First-principles data

We ran rev-vdW-DF2//r²SCAN+rVV10 on (dimethylamino)dimethyl(3,3,3-trifluoropropyl)silane adsorbed on methylated amorphous SiO2 with 2.8 × 10¹⁴ Si-CH3/cm² and 1.4 × 10¹⁴ OH/cm² (SiOCH model) (slab cell with a surface area of 1.45 nm²) (remark: not checked against measurements; one patch of a glass that a learned potential made; the slab may have a lower form) and found that its molecular adsorption energy (negative if bound) is -0.88 eV. We ran rev-vdW-DF2//r²SCAN+rVV10 on tricarbonyl(2,3-dimethylbutadiene)ruthenium adsorbed on a full inhibitor layer of (dimethylamino)trimethylsilane (bound by SiMe3(NMe2) → SiC5H14N* + ½ H2; 1.9 per nm²) on bare ruthenium(0001) (slab cell with a surface area of 1.57 nm²) (remark: not checked against measurements; it binds more strongly between the inhibitors) and found that its molecular adsorption energy (negative if bound) is -0.45 eV.